Simulation summary

C16H12ClFN2 (space group P-1) / r2SCAN+rVV10 / density of states effective mass for electrons: 5.6 m0 / effective density of states at the conduction band edge at 300 K: 3.3e+20 per cm³ / energy offset of the second conduction band from the first: 0.28 eV / hole DOS mass m_dh: 21 m0 / effective density of states for holes at T = 300 K: 2.3e+21 per cm³ / splitting of the top two valence bands: 0.06 eV
SOBr₂ (space group Pca2₁) / r2SCAN+rVV10 / density of states effective mass for electrons: 6.2 m0 / effective density of states at the conduction band edge at 300 K: 3.9e+20 per cm³ / energy offset of the second conduction band from the first: 0.00 eV / m_h: 8.1 m0 / hole DOS mass m_dh: 7.8 m0 / effective density of states for holes at T = 300 K: 5.5e+20 per cm³